Calculated properties

We ran DFT-r2SCAN on Fe_V in zircon-type lutetium orthovanadate (I4_1/amd) (substituted fraction x = 1/6) (remark: doubtful: two programs disagree under PBEsol) and found that its substitution energy E_sub is 6.0 eV.

We ran DFT (LDA) on Sn_Sb (site 3 of 4) in In6PAsSb4 (P1) (substituted fraction x = 1/8) (remark: doubtful: it includes the strain energy of another functional's geometry) and found that its substitution energy E_sub is 0.6 eV.